First-principles data

Compound & System & Theory & Remark & N 1s XPS peak position on a binding-energy scale zeroed at the adsorbate-free surface's vacuum level and calibrated with one measured line [eV] & N 1s CLS relative to the substrate component [eV] & N 1s BE shift from the substrate line (initial-state part only) [eV] & Relaxation contribution to the N 1s chemical shift with respect to the substrate peak [eV] \\
\hline
bare (0001)-oriented β-Si3N4 surface & surface N atom (bonded to 2 Si, and to C of the adsorbate; 0.3 Å below the adsorbate-free surface's top heavy atom) beside intact adsorbed acetic acid, surface coverage 0.67 nm⁻² & r²SCAN ΔSCF on r²SCAN+rVV10 geometries & its lab check passed, but had no case like this; the surface is metastable, as it has a lower form; at best metastable, as a reacted form is lower & 403.79 & 1.15 & 1.12 & 0.03 \\